Relaxed structures from a DFT study of these cases:
- an N vacancy with added F near the interface of Al2O3 on GaN(0001)
- an N vacancy near the interface of Al2O3 on GaN(0001)

They can include metastable forms and reference structures, such as a clean host or a free molecule. Learned potentials proposed many of the starting structures, and made any amorphous part.

A periodic cell (Al52FGa75H4N74O79), relaxed in r2SCAN:
285
Lattice="11.4785 0 0 -0.4415 11.47 0 -0.3313 -0.3754 23.6772" pbc="T T T"
N 8.758 2.472 0.115
N 2.545 4.012 0.087
N 10.959 4.777 0.148
N 0.798 10.073 0.056
N 6.554 0.199 0.232
N 0.357 1.679 0.204
N 4.737 6.275 0.159
N 6.968 8.573 0.154
N 3.913 9.37 0.182
N 1.67 7.059 0.257
N 9.999 7.757 0.323
N 9.159 10.887 0.3
Ga 5.206 1.548 0.67
Ga 2.178 2.2 0.711
Ga 2.556 10.637 0.747
Ga 10.498 3.002 0.785
Ga 7.501 3.847 0.806
Ga 4.344 4.47 0.76
Ga 1.228 5.238 0.816
Ga 3.455 7.583 0.813
Ga 0.309 8.33 0.847
Ga 5.668 9.867 0.826
Ga 10.976 11.331 0.81
Ga 8.314 0.746 0.864
Ga 9.474 5.868 0.931
Ga 6.442 6.872 0.856
Ga 8.698 9.072 0.906
N 5.199 1.454 2.667
N 2.126 2.205 2.682
N 10.517 2.972 2.741
N 4.321 4.494 2.728
N 2.554 10.627 2.712
N 8.303 0.697 2.79
N 7.408 3.713 2.789
N 1.243 5.262 2.758
N 6.534 6.794 2.773
N 3.444 7.566 2.754
N 0.361 8.334 2.78
N 8.735 9.092 2.828
N 5.66 9.864 2.763
N 10.965 11.376 2.752
N 9.655 6.024 2.876
Ga 3.448 0.94 3.344
Ga 6.519 0.198 3.376
Ga 0.369 1.697 3.372
Ga 8.753 2.475 3.419
Ga 5.643 3.214 3.369
Ga 2.563 3.978 3.372
Ga 10.971 4.74 3.434
Ga 7.866 5.499 3.404
Ga 4.753 6.271 3.388
Ga 1.678 7.045 3.404
Ga 10.077 7.814 3.432
Ga 6.97 8.591 3.435
Ga 3.879 9.361 3.376
Ga 0.81 10.114 3.407
Ga 9.192 10.887 3.412
N 6.527 0.185 5.325
N 3.435 0.936 5.306
N 0.36 1.69 5.329
N 5.645 3.224 5.326
N 2.55 3.984 5.331
N 4.764 6.292 5.331
N 3.876 9.357 5.327
N 8.757 2.466 5.366
N 10.96 4.74 5.382
N 7.852 5.523 5.352
N 1.672 7.042 5.352
N 10.073 7.818 5.377
N 6.974 8.593 5.368
N 0.795 10.105 5.352
N 9.193 10.883 5.359
Ga 4.32 4.499 5.947
Ga -0.077 -0.085 6.002
Ga 8.297 0.678 5.982
Ga 5.193 1.446 5.964
Ga 2.116 2.2 5.982
Ga 10.526 2.956 6.01
Ga 7.414 3.737 5.971
Ga 1.239 5.26 6.009
Ga 9.623 6.025 5.983
Ga 6.536 6.799 5.973
Ga 3.437 7.571 5.964
Ga 0.357 8.324 6.005
Ga 8.755 9.097 5.998
Ga 5.64 9.875 5.972
Ga 2.553 10.631 5.979
N 8.298 0.667 7.931
N 5.181 1.448 7.907
N 2.103 2.199 7.942
N 7.421 3.738 7.92
N 4.319 4.513 7.887
N 9.615 6.021 7.933
N 6.545 6.817 7.912
N 3.431 7.576 7.909
N 8.769 9.093 7.943
N 5.637 9.884 7.915
N 2.538 10.629 7.927
N -0.068 -0.097 7.956
N 10.528 2.948 7.965
N 1.226 5.261 7.977
N 0.355 8.312 7.955
Ga 5.64 3.233 8.514
Ga 4.773 6.303 8.499
Ga 6.981 8.619 8.529
Ga 3.868 9.365 8.545
Ga 6.517 0.203 8.568
Ga 3.428 0.93 8.588
Ga 0.358 1.665 8.64
Ga 8.743 2.45 8.555
Ga 2.578 3.976 8.553
Ga 10.911 4.749 8.592
Ga 7.848 5.529 8.569
Ga 1.684 7.057 8.587
Ga 10.072 7.788 8.595
Ga 0.796 10.084 8.619
Ga 9.201 10.882 8.591
N 5.633 3.253 10.438
N 4.783 6.324 10.418
N 6.491 0.252 10.513
N 3.402 0.924 10.54
N 8.744 2.452 10.491
N 2.605 3.973 10.511
N 7.816 5.535 10.53
N 10.072 7.755 10.547
N 6.99 8.669 10.458
N 3.857 9.377 10.482
N 9.22 10.891 10.535
N 0.35 1.634 10.632
N 10.879 4.745 10.565
N 1.702 7.031 10.568
N 0.802 10.02 10.58
Ga 1.23 5.216 11.005
Ga 10.48 2.928 11.145
Ga 7.395 3.72 11.051
Ga 4.381 4.56 11.069
Ga 6.512 6.871 11.078
Ga 3.492 7.591 11.09
Ga 8.776 9.113 11.095
Ga 5.634 9.926 11.067
Ga 8.283 0.67 11.189
Ga 5.147 1.52 11.171
Ga 2.127 2.211 11.204
Ga 2.539 10.61 11.201
Ga 9.538 6.023 11.28
Ga 0.342 8.239 11.255
Ga -0.508 11.272 11.303
H 8.316 0.613 12.723
O 1.116 5.03 12.835
O 6.578 7.393 12.841
O 4.778 1.934 12.946
O 7.314 3.36 12.871
O 4.79 4.79 12.907
O 3.884 7.516 12.89
O 9.071 8.973 12.923
O 5.33 10.011 12.879
O 1.83 2.45 13.04
O 10.399 3.001 13.082
O 9.03 6.141 13.135
O -0.253 10.713 13.098
O 2.548 10.829 13.077
O 0.225 7.857 13.16
Al 5.601 3.311 13.732
Al 8.137 7.684 13.662
Al 0.513 3.595 13.786
Al 5.289 8.4 13.806
Al 8.73 2.903 13.876
Al 4.038 6.072 13.912
Al 0.844 6.383 13.929
Al 4.152 10.916 13.932
Al 10.566 9.203 14.07
Al 1.134 11.135 14.298
Al 2.848 2.394 14.509
O 2.434 6.208 14.747
O 8.66 1.341 14.76
O -0.284 5.228 14.81
Al 9.341 5.742 14.909
O 6.96 8.637 14.851
O 5.545 0.469 15.005
O 4.107 3.611 14.962
O 4.235 9.437 14.964
O 5.076 6.871 15.068
O 9.653 7.639 15.091
O 3.058 0.726 15.183
O 0.43 0.783 15.182
O 6.638 2.977 15.215
O 8.959 4.029 15.164
O 0.716 9.623 15.226
O 9.439 10.255 15.217
Al 10.154 0.508 15.368
O 1.363 3.146 15.355
Al 7.025 1.183 15.588
O 7.524 5.955 15.659
Al 7.953 9.658 15.94
Al 6.499 7.336 16.125
Al 7.437 4.227 16.268
Al 4.503 0.841 16.48
Al 2.424 6.511 16.489
Al 0.627 1.988 16.632
Al -0.135 5.078 16.609
O 7.248 11.108 16.566
Al 4.309 3.961 16.693
Al 4.067 9.181 16.652
O 10.337 1.446 16.845
O 9.745 5.84 16.914
O 0.738 6.542 16.855
O 2.595 8.229 16.853
Al 0.976 9.1 16.884
Al 9.631 7.636 17.001
O 7.975 8.286 17.074
O 6.133 1.456 17.202
O 3.768 2.357 17.21
O 5.881 4.522 17.331
O 5.331 8.094 17.339
O 3.173 5.192 17.385
O 10.762 8.941 17.423
O -0.006 3.574 17.504
O 3.965 10.77 17.46
O 8.505 3.821 17.733
Al 9.55 2.461 18.016
Al 7.129 0.387 18.08
O 1.518 1.404 18.124
O 1.539 9.862 18.477
Al 9.07 5.385 18.597
O 8.485 1.198 18.754
Al 3.208 2.301 18.885
O 9.703 7.239 18.953
Al 5.046 7.706 19.043
Al 10.263 9.33 19.105
Al 1.524 -0.02 19.224
Al 5.793 4.646 19.157
O 4.578 6.047 19.342
O 5.892 10.818 19.257
O -0.643 11.05 19.32
Al 0.271 3.506 19.4
O 2.089 3.682 19.351
O 10.669 4.984 19.43
Al 2.882 5.326 19.351
O 1.635 6.653 19.444
O 3.726 8.832 19.433
O 8.675 10.136 19.377
Al 4.076 10.671 19.363
O 10.539 2.223 19.508
O 7.492 5.29 19.517
O 3.368 0.612 19.607
O 4.725 3.231 19.568
Al 9.843 0.523 19.697
Al 1.921 8.455 19.653
Al -0.226 6.685 19.815
O 6.462 8.126 19.931
Al 7.098 9.711 19.874
O 0.09 8.523 20.087
O 1.575 -0.277 21.16
O 5.749 4.75 21.234
O 6.713 2.079 21.286
O 0.503 3.66 21.326
O 3.033 5.145 21.29
Al 7.562 5.236 21.318
O 3.972 10.628 21.328
O 9.299 0.656 21.428
Al 5.218 2.934 21.448
O 2.03 8.646 21.475
O 3.416 2.303 21.58
O 8.872 3.961 21.592
O 10.787 6.332 21.561
O 8.068 6.987 21.59
O 7.231 9.776 21.646
Al 3.167 0.468 21.689
O 4.838 7.629 21.745
O 10.028 9.27 21.786
Al 0.468 9.592 21.786
Al 8.303 2.172 21.912
Al 2.22 3.656 21.87
Al 6.639 8.081 21.88
Al 10.571 4.552 21.958
Al 4.488 5.879 21.955
Al 3.663 8.999 22
Al 9.635 7.526 22.175
Al 8.76 10.492 22.156
H 6.262 -0.208 22.889
H -0.003 1.287 22.86
H 1.329 6.707 22.914
F 6.982 5.468 23.038
N 3.124 0.53 23.663
N 5.366 2.948 23.671

A periodic cell (Al52FGa75H4N74O79, charge +2), relaxed in HSE06:
285
Lattice="11.4785 0 0 -0.4415 11.47 0 -0.3313 -0.3754 23.6772" pbc="T T T"
N 0.786 10.104 0.031
N 8.727 2.485 0.111
N 2.525 4.009 0.063
N 10.928 4.794 0.101
N 6.536 0.194 0.222
N 0.319 1.705 0.189
N 4.741 6.27 0.184
N 1.661 7.067 0.242
N 6.965 8.559 0.16
N 3.899 9.37 0.175
N 10.032 7.847 0.291
N 9.152 10.893 0.272
F 7.856 5.528 0.385
Ga 5.125 1.475 0.68
Ga 2.147 2.2 0.702
Ga 2.538 10.639 0.74
Ga 10.474 3.014 0.789
Ga 7.278 3.531 0.791
Ga 4.29 4.471 0.774
Ga 1.24 5.237 0.79
Ga 3.438 7.596 0.821
Ga 0.353 8.395 0.837
Ga 5.645 9.869 0.826
Ga 10.963 11.352 0.8
Ga 8.304 0.715 0.854
Ga 9.814 6.084 0.928
Ga 6.361 6.937 0.914
Ga 8.682 9.108 0.908
N 5.179 1.454 2.661
N 2.106 2.211 2.667
N 10.494 2.985 2.725
N 7.387 3.733 2.697
N 4.297 4.501 2.723
N 1.215 5.271 2.729
N 2.536 10.63 2.699
N 10.948 11.384 2.735
N 8.284 0.704 2.772
N 9.617 6.029 2.793
N 6.513 6.806 2.783
N 3.427 7.571 2.751
N 0.343 8.34 2.763
N 8.717 9.102 2.817
N 5.644 9.865 2.756
Ga 6.501 0.197 3.38
Ga 3.422 0.942 3.35
Ga 0.353 1.701 3.369
Ga 8.735 2.48 3.405
Ga 5.61 3.218 3.37
Ga 2.535 3.98 3.373
Ga 10.955 4.741 3.43
Ga 7.834 5.509 3.387
Ga 4.725 6.276 3.404
Ga 1.661 7.052 3.404
Ga 10.06 7.839 3.437
Ga 3.86 9.368 3.382
Ga 0.794 10.126 3.41
Ga 9.18 10.9 3.416
Ga 6.954 8.608 3.451
N 6.514 0.188 5.316
N 3.42 0.942 5.299
N 0.343 1.698 5.315
N 8.737 2.476 5.336
N 5.637 3.23 5.304
N 2.533 3.989 5.319
N 7.845 5.523 5.314
N 4.75 6.295 5.329
N 1.658 7.047 5.34
N 3.863 9.362 5.322
N 0.78 10.111 5.343
N 9.181 10.889 5.349
N 10.941 4.753 5.356
N 10.058 7.817 5.359
N 6.963 8.598 5.367
Ga 4.305 4.502 5.947
Ga 11.389 -0.079 6.004
Ga 8.283 0.684 5.979
Ga 5.18 1.448 5.962
Ga 2.1 2.204 5.982
Ga 10.509 2.963 5.998
Ga 7.402 3.742 5.969
Ga 1.226 5.267 6.007
Ga 9.608 6.03 5.987
Ga 6.525 6.802 5.97
Ga 3.423 7.578 5.969
Ga 0.346 8.329 6.005
Ga 8.743 9.104 6.001
Ga 5.625 9.88 5.978
Ga 2.54 10.635 5.982
N -0.076 -0.093 7.949
N 8.291 0.672 7.918
N 5.173 1.452 7.897
N 2.095 2.202 7.932
N 10.519 2.954 7.943
N 7.411 3.744 7.904
N 4.31 4.514 7.876
N 9.605 6.024 7.922
N 6.539 6.817 7.899
N 3.424 7.578 7.905
N 0.347 8.316 7.945
N 8.763 9.097 7.935
N 5.629 9.886 7.912
N 2.53 10.631 7.921
N 1.217 5.264 7.963
Ga 8.736 2.456 8.543
Ga 5.631 3.235 8.51
Ga 2.569 3.978 8.548
Ga 4.765 6.303 8.496
Ga 6.975 8.62 8.525
Ga 3.86 9.369 8.548
Ga 6.511 0.206 8.565
Ga 3.42 0.933 8.585
Ga 0.349 1.67 8.633
Ga 10.904 4.751 8.585
Ga 7.84 5.532 8.566
Ga 1.677 7.06 8.585
Ga 10.066 7.793 8.592
Ga 0.789 10.088 8.621
Ga 9.194 10.886 8.59
N 5.63 3.254 10.429
N 4.782 6.322 10.413
N 6.491 0.252 10.506
N 3.397 0.926 10.533
N 8.743 2.462 10.47
N 2.602 3.975 10.501
N 7.814 5.536 10.518
N 10.071 7.758 10.538
N 6.99 8.668 10.45
N 3.854 9.379 10.482
N 9.218 10.892 10.531
N 0.346 1.636 10.62
N 10.879 4.748 10.551
N 1.701 7.032 10.559
N 0.802 10.023 10.579
Ga 7.392 3.721 11.042
Ga 1.228 5.218 10.996
Ga 10.478 2.931 11.133
Ga 4.378 4.558 11.067
Ga 6.512 6.871 11.07
Ga 3.493 7.59 11.085
Ga 8.775 9.114 11.091
Ga 5.634 9.924 11.06
Ga 8.283 0.682 11.17
Ga 5.145 1.519 11.16
Ga 2.122 2.213 11.193
Ga 0.342 8.239 11.248
Ga 2.539 10.615 11.207
Ga 9.537 6.024 11.262
Ga -0.508 11.274 11.3
H 8.336 0.668 12.711
O 1.124 5.028 12.825
O 6.59 7.387 12.833
O 4.785 1.918 12.934
O 7.316 3.355 12.858
O 4.78 4.773 12.911
O 3.894 7.508 12.884
O 9.083 8.97 12.919
O 5.342 9.994 12.874
O 1.826 2.446 13.033
O 10.403 2.999 13.066
O 9.04 6.146 13.119
O -0.239 10.713 13.099
O 2.563 10.837 13.092
O 0.239 7.856 13.155
Al 8.149 7.678 13.648
Al 5.603 3.288 13.715
Al 0.516 3.59 13.768
Al 5.304 8.384 13.796
Al 8.731 2.881 13.856
Al 4.05 6.071 13.903
Al 0.864 6.382 13.915
Al 4.174 10.889 13.926
Al 10.581 9.202 14.057
Al 1.141 11.127 14.306
Al 2.836 2.377 14.498
O 8.673 1.329 14.764
O -0.271 5.237 14.796
O 2.448 6.198 14.753
O 6.979 8.619 14.847
Al 9.361 5.737 14.878
O 5.538 0.457 15.006
O 4.103 3.569 14.96
O 4.259 9.417 14.967
O 8.974 4.024 15.134
O 5.091 6.86 15.064
O 9.663 7.626 15.087
O 3.046 0.742 15.225
O 0.439 0.775 15.194
O 6.654 2.954 15.193
O 0.728 9.616 15.233
O 9.462 10.244 15.221
Al 10.165 0.498 15.368
O 1.351 3.149 15.352
Al 7.029 1.163 15.574
O 7.553 5.95 15.663
Al 7.975 9.639 15.923
Al 6.516 7.324 16.108
Al 7.468 4.212 16.215
Al 4.506 0.832 16.48
Al 2.445 6.494 16.495
O 7.258 11.083 16.547
Al 0.637 1.979 16.63
Al -0.104 5.052 16.58
Al 4.298 3.942 16.665
Al 4.088 9.158 16.65
O 10.352 1.439 16.849
O 9.779 5.818 16.914
O 0.774 6.492 16.892
O 2.609 8.213 16.866
Al 0.995 9.086 16.88
Al 9.636 7.611 16.974
O 7.992 8.282 17.076
O 6.148 1.429 17.196
O 3.811 2.359 17.272
O 5.887 4.505 17.252
O 3.223 5.197 17.417
O 5.348 8.061 17.354
O 10.786 8.886 17.434
O 0.017 3.572 17.517
O 3.982 10.748 17.465
O 8.511 3.805 17.715
Al 9.538 2.435 18.01
Al 7.135 0.342 18.058
O 1.52 1.429 18.162
O 1.553 9.852 18.482
Al 9.105 5.355 18.568
O 8.482 1.165 18.749
Al 3.23 2.299 18.926
Al 5.829 4.634 19.012
O 9.691 7.178 18.977
Al 5.077 7.684 19.057
Al 10.288 9.327 19.09
Al 1.533 -0.026 19.216
O 5.913 10.766 19.249
O -0.634 11.041 19.303
Al 0.294 3.46 19.375
O 2.126 3.678 19.398
Al 2.928 5.317 19.368
O 4.659 6.01 19.403
O 8.698 10.11 19.406
Al 4.09 10.648 19.35
O 10.524 2.21 19.508
O 10.665 4.934 19.493
O 7.48 5.239 19.491
O 1.661 6.631 19.477
O 3.749 8.803 19.456
O 3.394 0.604 19.61
Al 1.933 8.439 19.647
Al 9.847 0.505 19.683
O 4.806 3.318 19.66
Al -0.213 6.663 19.799
Al 7.118 9.663 19.867
O 6.506 8.063 19.962
O 0.093 8.502 20.077
O 1.577 -0.282 21.139
Al 7.601 5.152 21.239
O 6.71 2.095 21.334
O 0.517 3.623 21.326
O 3.091 5.125 21.311
O 3.977 10.624 21.327
O 9.294 0.641 21.422
Al 5.231 2.966 21.501
O 2.023 8.644 21.47
O 3.429 2.293 21.56
O 8.876 3.927 21.597
O 5.898 4.801 21.629
O 10.767 6.33 21.554
O 7.246 9.716 21.647
Al 3.169 0.46 21.659
Al 2.237 3.641 21.834
O 7.987 6.812 21.794
O 4.829 7.635 21.765
O 10.015 9.24 21.765
Al 0.469 9.589 21.756
Al 8.312 2.142 21.893
Al 10.582 4.541 21.865
Al 6.617 8.043 21.89
Al 4.509 5.892 21.991
Al 3.652 9.004 21.987
Al 9.609 7.514 22.138
Al 8.76 10.47 22.125
H -0.033 1.312 22.847
H 6.23 -0.214 22.88
H 1.33 6.729 22.901
N 3.08 0.521 23.644
N 5.252 2.884 23.667

A periodic cell (Al52FGa75H4N74O79), relaxed in HSE06:
285
Lattice="11.4785 0 0 -0.4415 11.47 0 -0.3313 -0.3754 23.6772" pbc="T T T"
N 0.792 10.102 0.041
N 8.732 2.442 0.106
N 2.502 4.038 0.091
N 6.53 0.183 0.246
N 0.315 1.727 0.21
N 10.834 4.85 0.162
N 4.873 6.259 0.198
N 6.976 8.582 0.173
N 3.909 9.363 0.193
N 1.708 7.069 0.267
N 10.059 7.867 0.311
N 9.167 10.903 0.278
Ga 5.12 1.468 0.679
Ga 2.145 2.219 0.71
Ga 7.28 3.552 0.728
Ga 2.541 10.624 0.747
Ga 10.445 3.049 0.796
Ga 4.309 4.494 0.768
Ga 1.165 5.269 0.809
Ga 3.535 7.556 0.827
Ga 0.355 8.37 0.845
Ga 5.668 9.831 0.839
Ga 10.97 11.361 0.803
Ga 8.306 0.711 0.856
Ga 9.395 6.125 0.937
Ga 6.753 6.773 0.915
Ga 8.698 9.111 0.902
N 5.178 1.462 2.671
N 2.107 2.219 2.681
N 10.493 2.995 2.743
N 7.39 3.752 2.677
N 4.3 4.511 2.731
N 2.541 10.637 2.713
N 10.953 11.394 2.747
N 8.285 0.711 2.783
N 1.218 5.278 2.752
N 3.435 7.574 2.764
N 0.355 8.352 2.782
N 8.723 9.115 2.829
N 5.645 9.877 2.777
N 9.634 6.049 2.875
N 6.504 6.834 2.861
Ga 6.502 0.205 3.377
Ga 3.425 0.95 3.35
Ga 0.349 1.715 3.368
Ga 8.728 2.498 3.393
Ga 5.621 3.235 3.353
Ga 2.54 3.995 3.368
Ga 10.947 4.768 3.425
Ga 7.839 5.537 3.398
Ga 4.747 6.293 3.399
Ga 1.669 7.06 3.401
Ga 10.067 7.842 3.439
Ga 3.868 9.369 3.381
Ga 0.797 10.131 3.41
Ga 9.181 10.905 3.415
Ga 6.955 8.611 3.456
N 6.514 0.198 5.327
N 3.421 0.949 5.31
N 0.343 1.705 5.326
N 8.733 2.485 5.342
N 5.64 3.238 5.306
N 2.536 3.995 5.329
N 7.842 5.523 5.349
N 4.745 6.3 5.349
N 3.864 9.368 5.334
N 10.946 4.756 5.375
N 1.659 7.055 5.351
N 10.061 7.834 5.382
N 6.967 8.615 5.391
N 0.782 10.12 5.354
N 9.182 10.9 5.361
Ga 4.308 4.51 5.945
Ga 11.389 -0.071 6.003
Ga 8.283 0.695 5.977
Ga 5.182 1.46 5.958
Ga 2.099 2.213 5.981
Ga 10.507 2.973 5.996
Ga 7.401 3.75 5.976
Ga 1.225 5.273 6.005
Ga 9.61 6.037 5.981
Ga 6.524 6.811 5.966
Ga 3.424 7.581 5.97
Ga 0.347 8.336 6.006
Ga 8.745 9.115 6.006
Ga 5.627 9.889 5.98
Ga 2.542 10.641 5.981
N 8.288 0.68 7.928
N 5.172 1.46 7.903
N 2.092 2.208 7.941
N 7.408 3.747 7.921
N 4.31 4.517 7.886
N 9.604 6.03 7.932
N 6.537 6.826 7.912
N 3.422 7.584 7.916
N 5.626 9.896 7.923
N 2.528 10.637 7.929
N -0.079 -0.087 7.956
N 10.515 2.959 7.953
N 1.216 5.27 7.973
N 0.347 8.321 7.956
N 8.761 9.105 7.951
Ga 5.629 3.24 8.518
Ga 2.568 3.986 8.549
Ga 4.765 6.309 8.498
Ga 6.971 8.628 8.529
Ga 3.859 9.374 8.548
Ga 6.507 0.214 8.57
Ga 3.419 0.938 8.584
Ga 0.345 1.676 8.633
Ga 8.734 2.462 8.552
Ga 10.902 4.757 8.586
Ga 7.839 5.539 8.568
Ga 1.675 7.065 8.589
Ga 10.064 7.798 8.595
Ga 0.786 10.092 8.62
Ga 9.191 10.893 8.593
N 5.625 3.257 10.444
N 4.778 6.326 10.42
N 6.483 0.261 10.518
N 3.395 0.928 10.536
N 8.74 2.465 10.485
N 2.599 3.981 10.506
N 7.809 5.54 10.53
N 10.066 7.76 10.546
N 6.982 8.678 10.46
N 3.851 9.382 10.484
N 9.213 10.896 10.539
N 0.34 1.638 10.625
N 10.874 4.751 10.561
N 1.697 7.034 10.569
N 0.797 10.023 10.581
Ga 1.223 5.22 11.007
Ga 10.476 2.935 11.147
Ga 7.388 3.725 11.054
Ga 4.374 4.564 11.074
Ga 6.507 6.88 11.078
Ga 3.489 7.596 11.089
Ga 8.77 9.117 11.097
Ga 5.625 9.934 11.075
Ga 8.278 0.685 11.18
Ga 5.135 1.526 11.176
Ga 2.118 2.216 11.186
Ga 2.534 10.614 11.203
Ga 9.532 6.028 11.275
Ga 0.336 8.239 11.256
Ga -0.512 11.273 11.303
H 8.325 0.654 12.72
O 1.108 5.02 12.836
O 6.582 7.399 12.841
O 7.311 3.351 12.871
O 4.783 4.784 12.918
O 3.894 7.522 12.887
O 9.076 8.964 12.924
O 5.317 10.019 12.886
O 4.755 1.941 12.957
O 1.842 2.441 13.02
O 10.407 2.997 13.083
O 9.034 6.142 13.135
O -0.248 10.697 13.098
O 2.546 10.816 13.08
O 0.226 7.839 13.159
Al 5.606 3.301 13.745
Al 8.141 7.678 13.663
Al 0.535 3.573 13.783
Al 5.294 8.411 13.81
Al 8.73 2.893 13.878
Al 4.054 6.085 13.907
Al 0.85 6.37 13.935
Al 4.14 10.922 13.958
Al 10.572 9.189 14.069
Al 1.137 11.098 14.303
Al 2.889 2.359 14.469
O 2.449 6.196 14.74
O 8.681 1.331 14.761
O -0.269 5.225 14.828
Al 9.352 5.74 14.906
O 6.971 8.634 14.851
O 5.57 0.468 15.01
O 4.132 3.575 14.976
O 4.251 9.439 14.981
O 5.084 6.88 15.069
O 9.646 7.631 15.094
O 3.101 0.698 15.172
O 0.457 0.754 15.191
O 6.664 2.963 15.217
O 8.961 4.034 15.152
O 0.716 9.585 15.228
O 9.457 10.248 15.215
O 1.4 3.109 15.329
Al 10.178 0.499 15.365
Al 7.05 1.171 15.596
O 7.531 5.953 15.677
Al 7.974 9.647 15.931
Al 6.508 7.337 16.124
Al 7.456 4.22 16.267
Al 4.535 0.831 16.492
Al 2.452 6.498 16.482
Al 0.66 1.984 16.622
Al -0.119 5.099 16.628
O 7.275 11.095 16.561
Al 4.32 3.939 16.7
Al 4.088 9.172 16.667
O 10.365 1.458 16.825
O 0.759 6.574 16.834
O 9.756 5.838 16.924
O 2.626 8.21 16.851
Al 0.977 9.023 16.878
Al 9.617 7.623 17.004
O 7.975 8.287 17.075
O 6.168 1.431 17.212
O 3.806 2.339 17.243
O 5.896 4.498 17.334
O 3.187 5.178 17.383
O 5.35 8.082 17.357
O 10.762 8.905 17.431
O 0.054 3.578 17.483
O 3.995 10.76 17.475
O 8.537 3.809 17.724
Al 9.568 2.443 18.009
Al 7.157 0.348 18.082
O 1.542 1.394 18.123
O 1.547 9.827 18.462
Al 9.09 5.358 18.61
O 8.51 1.178 18.747
Al 3.223 2.29 18.909
O 9.686 7.219 18.98
Al 5.068 7.691 19.063
Al 10.274 9.307 19.108
Al 1.537 -0.046 19.2
Al 5.811 4.644 19.15
O 4.601 6.031 19.339
O 5.922 10.778 19.267
O -0.63 11.023 19.297
Al 0.297 3.496 19.381
O 2.114 3.678 19.366
O 10.723 4.987 19.376
Al 2.907 5.319 19.369
O 1.656 6.643 19.45
O 3.747 8.823 19.444
O 8.686 10.114 19.376
Al 4.098 10.657 19.373
O 10.585 2.195 19.473
O 7.513 5.217 19.546
O 3.383 0.594 19.609
O 4.746 3.252 19.611
Al 9.868 0.503 19.681
Al 1.938 8.444 19.655
Al -0.216 6.674 19.813
Al 7.12 9.655 19.879
O 6.502 8.061 19.955
O 0.103 8.501 20.082
O 1.57 -0.297 21.133
O 6.729 2.149 21.311
O 0.52 3.666 21.327
O 5.764 4.79 21.334
Al 7.604 5.034 21.339
O 3.059 5.147 21.314
O 3.97 10.628 21.338
O 9.307 0.623 21.407
O 9.028 3.814 21.407
Al 5.199 2.948 21.471
O 10.749 6.306 21.542
O 2.033 8.643 21.474
O 3.39 2.292 21.565
O 7.257 9.709 21.646
Al 3.146 0.458 21.676
O 7.984 6.789 21.784
O 4.825 7.634 21.751
O 10.013 9.226 21.752
Al 0.466 9.578 21.772
Al 8.344 2.145 21.878
Al 2.225 3.664 21.872
Al 6.629 8.024 21.922
Al 10.581 4.528 21.955
Al 4.504 5.888 22.008
Al 3.661 9.001 22.012
Al 8.769 10.461 22.137
Al 9.596 7.486 22.17
H 6.229 -0.233 22.904
H -0.042 1.332 22.868
H 1.37 6.725 22.926
F 7.41 4.5 23.046
N 3.065 0.516 23.656
N 5.218 2.853 23.657
